Simulation summary

| Crystal | Case | Functional | Remark | Formation energy (against CH4(g) and H2(g)) [eV] | Change in adsorption energy from the clean surface (positive if weaker) [eV] |
|---|---|---|---|---|---|
| CH2(ads) on Cl-precovered Mo(110) with an Cl areal density of 8.9 × 10^14 cm⁻² | 1.12 nm² cell | r²SCAN+rVV10//rev-vdW-DF2 | the same calculation in rev-vdW-DF2 missed its lab check on clean surfaces; the layer rearranges into a higher form than its reference, and a lower one may exist | 1.15 | 0.96 |